First-principles data

the gas-phase reaction RhCl(CO)2 → Rh(CO)2 + Cl was studied in CCSD(T)//PBE0-D3(BJ) (remark: not checked against measurements), where its molar reaction enthalpy at 298 K equals 363.0 kJ/mol.

the gas-phase protolysis Ga(C2H5)3 + HCOOH → Ga(C2H5)2(HCOO) + C2H6 was studied in CCSD(T)//ωB97X-D3(BJ), where its ΔH of reaction at 298 K equals -165.8 kJ/mol.

Within CCSD(T)//PBE0-D3(BJ), the gas-phase reaction In(OEt) → InH + MeCHO (remark: not checked against measurements) is found to have an enthalpy change of the reaction at 298 K of 162.9 kJ/mol.

the gas-phase reaction Hf(OMe)3(OtBu) → Hf(OH)(OMe)3 + Me2C=CH2 was studied in CCSD(T)//PBE0-D3(BJ) (remark: not checked against measurements), where its enthalpy change of the reaction at 298 K equals 71.8 kJ/mol.

Within CCSD(T)//ωB97X-D3(BJ), NbF5 + SiCl3 → NbF4 + SiCl3F (abstraction, gas phase) (remark: the same calculation in ωB97M-V missed its lab check on transition metals' reaction enthalpies) is found to have a ΔH of reaction at 298 K of -133.1 kJ/mol.

Within ωB97M-V//PBE0-D3(BJ), the gas-phase reaction TaF4(NiPr2) → TaHF4 + iPrN=CMe2 (remark: not checked against measurements) is found to have an enthalpy change of the reaction at 298 K of 193.0 kJ/mol, a reaction Gibbs energy, Δ_rG, at T = 298 K and p = 1 bar of 135 kJ/mol, a reaction Gibbs energy, Δ_rG, at T = 500 K and p = 1 bar of 95 kJ/mol and a reaction Gibbs energy, Δ_rG, at T = 700 K and p = 1 bar of 55 kJ/mol.

Within CCSD(T)//PBE0-D3(BJ), the gas-phase reaction TiCl3(StBu) → TiCl3(SH) + Me2C=CH2 (remark: not checked against measurements) is found to have an enthalpy change of the reaction at 298 K of 88.0 kJ/mol.

Within CCSD(T)//ωB97X-D3(BJ), the gas-phase reaction HCl + Si(NH2)4 → NH3 + SiCl(NH2)3 (second reactant: a molecular model of an amino group; surface modeled: silicon nitride) (remark: not checked against measurements) is found to have a ΔH of reaction at 298 K of -38.1 kJ/mol.

the gas-phase reaction Zr(NHMe)4 → ZrH(NHMe)3 + HN=CH2 was studied in ωB97M(2)//PBE0-D3(BJ) (remark: not checked against measurements), where its enthalpy change of the reaction at 298 K equals 201.3 kJ/mol.

Within r2SCAN-D4//PBE0-D3(BJ), the gas-phase reaction Hf(CH3)2Cp2 → Hf(CH3)Cp2 + CH3 (remark: not checked against measurements) is found to have a molar reaction enthalpy at 298 K of 262.7 kJ/mol.

the gas-phase reaction Cu(hfac)(vtms) → Cu(vtms) + hfac (hfac: hexafluoroacetylacetonate, vtms: vinyltrimethylsilane, SiC5H12) was studied in r2SCAN-D4//PBE0-D3(BJ) (remark: not checked against measurements), where its molar reaction enthalpy at 298 K equals 508.2 kJ/mol.

the gas-phase reaction cyclo[C(CHCH3)CHCHCHCH] → cyclo[C(CCH2)CHCHCHCH] + H2 was studied in ωB97M-V//PBE0-D3(BJ) (remark: not checked against measurements), where its molar reaction enthalpy at 298 K equals 173.4 kJ/mol.

Within PBE0-D3(BJ)//ωB97X-D3(BJ), the homogeneous gas-phase protolytic reaction between RhCl(CO)2 and N2H4 producing Rh(NH2NH)(CO)2 and HCl (remark: the same calculation in ωB97M-V missed its lab check on transition metals' reaction enthalpies) is found to have a ΔH of reaction at 298 K of -7.9 kJ/mol.

the gas-phase reaction InMe2(OiPr) + HF → InMeF(OiPr) + CH4 was studied in PBE0-D3(BJ) (remark: not checked against measurements), where its enthalpy change of the reaction at 298 K equals -90.6 kJ/mol and its entropy of reaction at 298 K and 1 bar equals -19 J/(mol K).

Within r2SCAN-D4//PBE0-D3(BJ), the gas-phase reaction CoF2 + SiH4 → CoHF + SiH3F (remark: not checked against measurements; the program warned about an electronic state) is found to have an enthalpy change of the reaction at 298 K of 0.1 kJ/mol.

Within r2SCAN-D4//ωB97X-D3(BJ), the gas-phase abstraction Ru(CH2CHCHCH2)(PhEt) + H → Ru(cyclo[C(CHCH3)CHCHCHCHCH])(CH2CHCHCH2) + H2 (PhEt: ethylbenzene) (remark: the same calculation in ωB97M-V missed its lab check on transition metals' reaction enthalpies) is found to have a ΔH of reaction at 298 K of -79.4 kJ/mol.